DFT results

Within r2SCAN, Ba2In2SnN4 (space group P-1) is found to have a formation energy from the elements of -0.42 eV per atom.
Within r2SCAN, NiGa2ZrN4 (space group P3m1) is found to have a formation energy from the elements of -0.77 eV per atom.
Within r2SCAN+rVV10, Pt2TeSe4 (space group C2/m) (no spin) is found to have a formation energy from the elements of -0.35 eV per atom.
Within r2SCAN+rVV10, AgGaNb2S5 (space group P3m1) is found to have a formation energy from the elements of -0.99 eV per atom.
AlP3O6F6 (space group R-3c) was studied in r2SCAN+rVV10, where its formation energy from the elements equals -2.82 eV per atom.
Mg5Ni2O8 (space group Immm) was studied in r2SCAN+U, where its formation energy from the elements equals -2.39 eV per atom.
AlMo4N5 (space group P21212) was studied in r2SCAN, where its formation energy from the elements equals -0.71 eV per atom.
Sc2GaTiO5 (space group P2/c) was studied in r2SCAN+U, where its formation energy from the elements equals -3.22 eV per atom.
IrCuSi2 (space group P21/m) was studied in r2SCAN, where its formation energy from the elements equals -0.33 eV per atom.
Al2C (space group P-3) was studied in r2SCAN, where its formation energy from the elements equals -0.12 eV per atom.
Ru3Sn (space group Pmmn) was studied in r2SCAN, where its formation energy from the elements equals 0.14 eV per atom.
AlV2O4 (space group I-4m2) was studied in HSE06, where its formation energy from the elements equals -2.87 eV per atom.
Within r2SCAN+rVV10, SrSn4 (space group R-3m) is found to have a formation energy from the elements of -0.33 eV per atom.
Within r2SCAN, SrVO3F (space group R3) is found to have a formation energy from the elements of -3.16 eV per atom.
Within r2SCAN+rVV10, Ge2TeS (space group Pmc2_1) is found to have a formation energy from the elements of -0.10 eV per atom.
Within r2SCAN+U, Cu3Cd2Mn3Tc8O24 (space group Pm-3) is found to have a formation energy from the elements of -1.59 eV per atom.
Li16Cu8V7O28(PO4) (space group P1) was studied in r2SCAN+U, where its formation energy from the elements equals -2.11 eV per atom.
Within r2SCAN, Ga2MoO5 (space group P-1) is found to have a formation energy from the elements of -1.99 eV per atom.
Lu2Fe9B (space group P6/mmm) was studied in r2SCAN, where its formation energy from the elements equals -0.10 eV per atom.
Within r2SCAN+U, La2TbTiO6 (space group Ibca) is found to have a formation energy from the elements of -3.57 eV per atom.
CuInGe2P4 (space group Pmn2_1) was studied in r2SCAN+rVV10, where its formation energy from the elements equals -0.16 eV per atom.
Within r2SCAN, Sc3In2N5 (space group I4/mmm) is found to have a formation energy from the elements of -1.25 eV per atom.
Within r2SCAN, TiVFe2Ru4 (space group P4/mmm) is found to have a formation energy from the elements of -0.30 eV per atom.
Within r2SCAN+U, GaTi3O6 (space group Pmma) is found to have a formation energy from the elements of -2.94 eV per atom.